Simulation summary

* grain boundary diffusion of Ag along the Σ5 (210)[001] symmetric tilt grain boundary in fcc Ir: r²SCAN (remark: this method missed its lab check) vacancy-mediated migration barrier of substitutional Ag on Ir sites along [001], as an Ag–vacancy pair 2.02 eV, vacancy-mediated migration barrier of substitutional Ag on Ir sites along [1-20], as an Ag–vacancy pair 2.36 eV, silver interstitial or interstitialcy migration barrier in the [001] direction 1.99 eV, silver interstitial or interstitialcy migration barrier in the [1-20] direction 2.67 eV